{"compound": "tetragonal AgCuZnAlSe4", "space_group": "I-4, tetragonal", "method": "r2SCAN", "formation energy [eV per atom]": -0.59}
{"compound": "rhombohedral In2(PCl3)(PF6)2", "space_group": "R3, rhombohedral", "method": "HSE06", "calculated band gap [eV]": 5.31}
{"compound": "SrAg4Au", "space_group": "P-6m2", "method": "r2SCAN", "volume [Å³ per atom]": 21.5}
{"compound": "rhombohedral AlSi8As", "space_group": "R3m, rhombohedral", "method": "HSE06 with spin-orbit coupling where it matters, at 300 K", "density-of-states mass of the electrons in HSE06 [mₑ]": 2.05}
{"compound": "triclinic Na6Fe3(PO4)4", "space_group": "P-1, triclinic", "method": "HSE06, on the structure from r2SCAN+U, of the electrons alone, at long wavelengths", "refractive index": 1.641, "birefringence": 0.020}
{"compound": "orthorhombic BaCuScTeSe2", "space_group": "Cmcm, orthorhombic", "method": "r2SCAN+rVV10 with independent particles and HSE06's gap, where absorption reaches 1 per μm", "remark": "by direct transitions alone, 0.97 eV above the indirect gap", "photon energy at which absorption reaches 1 per μm [eV]": 2.03}
{"compound": "monoclinic Se2S", "space_group": "P21/c, monoclinic", "method": "HSE06", "calculated least direct gap [eV]": 2.40}
{"compound": "Ag6PbSnGe6Si2P12", "space_group": "Cm", "method": "Meep, on r2SCAN with the gap of HSE06", "wire-grid transmittance at 365 nm [%]": 58}
{"compound": "Rb4Zn6Ga4SnSb12", "space_group": "I-43m", "system": "temperature: 300", "method": "r2SCAN", "lattice thermal conductivity in its best direction at 300 K by the Boltzmann equation in r2SCAN [W/(m K)]": 2.12, "mean lattice thermal conductivity with one isotope of each element at 300 K by the Boltzmann equation in r2SCAN [W/(m K)]": 2.18, "share of the heat-carrying phonons' scattering that is by four-phonon collisions at 300 K by the Boltzmann equation in r2SCAN [%]": 9.5, "free path beyond which half of the heat is carried at 300 K by the Boltzmann equation in r2SCAN [nm]": 76.5, "lattice thermal conductivity along a at 300 K by the Boltzmann equation in r2SCAN [W/(m K)]": 2.12, "lattice thermal conductivity along b at 300 K by the Boltzmann equation in r2SCAN [W/(m K)]": 2.12}
{"compound": "monoclinic Ca3Hg3Sb4", "space_group": "Cm, monoclinic", "method": "HSE06", "calculated band gap [eV]": 0.00}
{"compound": "monoclinic SrAg6Al4Ge2O12", "space_group": "C2/m, monoclinic", "system": "compare: mixture", "method": "RPBE against the same mixture relaxed again", "energy in RPBE above the mixture of its competing phases [meV per atom]": 27}
{"compound": "cubic Tb7P2S6", "space_group": "Fm-3m, cubic", "method": "r2SCAN", "remark": "4f levels left out", "calculated band gap [eV]": 0.00}
{"compound": "Li2BaGaAlO2N2", "space_group": "P2/m", "method": "LDA", "shear modulus [GPa]": 72, "Young's modulus [GPa]": 179}
{"compound": "orthorhombic Ti10O13N3", "space_group": "Cmcm, orthorhombic", "method": "r2SCAN", "width of the hyperbolic range of photon energy [eV]": 0.36, "chroma C*": 18, "lightness L*": 46, "redness a*": 16, "yellowness b*": 9, "least plasma energy over polarisations [eV]": 0.42}
{"compound": "TiMoGeSi3", "space_group": "P4mm", "method": "r2SCAN", "shear modulus [GPa]": 129, "Young's modulus [GPa]": 308}
{"compound": "SbF", "space_group": "R-3m", "method": "vdW-DF-cx", "density [g/cm³]": 6.10, "energy above competing phases [meV/atom]": 237, "states at Fermi level [per eV per atom]": 0.04}
{"compound": "Cs2SnTe4", "space_group": "Pnma", "method": "r2SCAN+rVV10", "bulk modulus [GPa]": 16}
{"compound": "ScAlCO", "space_group": "P-3m1", "method": "r2SCAN+rVV10", "bulk modulus [GPa]": 171}
{"compound": "Be2SnP2Se", "space_group": "I-4m2", "system": "temperature: 300, grain: 20", "method": "r2SCAN", "lattice thermal conductivity in its best direction at 300 K by the Boltzmann equation in r2SCAN [W/(m K)]": 44.64, "mean lattice thermal conductivity with one isotope of each element at 300 K by the Boltzmann equation in r2SCAN [W/(m K)]": 41.56, "share of the heat-carrying phonons' scattering that is by four-phonon collisions at 300 K by the Boltzmann equation in r2SCAN [%]": 5.2, "free path beyond which half of the heat is carried at 300 K by the Boltzmann equation in r2SCAN [nm]": 153.6, "lattice thermal conductivity along a at 300 K by the Boltzmann equation in r2SCAN [W/(m K)]": 44.64, "lattice thermal conductivity along b at 300 K by the Boltzmann equation in r2SCAN [W/(m K)]": 44.64}
{"compound": "double perovskite Ba2ScSbO6 (100)", "method": "r2SCAN", "surface energy [J/m²]": 1.23}
{"compound": "MgMo2O7", "space_group": "P21/c", "method": "G0W0 with spin-orbit coupling", "calculated band gap [eV]": 6.68}
{"compound": "orthorhombic La3Ni3Si7 (110)", "space_group": "Amm2, orthorhombic", "system": "treated as non-magnetic", "method": "r2SCAN", "work function [eV]": 3.70}
{"compound": "monoclinic Tl2TiO3", "space_group": "C2/c, monoclinic", "method": "r2SCAN+U", "volume [Å³ per atom]": 18.4}
{"compound": "orthorhombic SrCaSn2O6", "space_group": "Pmmn, orthorhombic", "method": "HSE06", "calculated least direct gap [eV]": 4.28, "density [g/cm³]": 6.04, "energy above competing phases [meV/atom]": 57}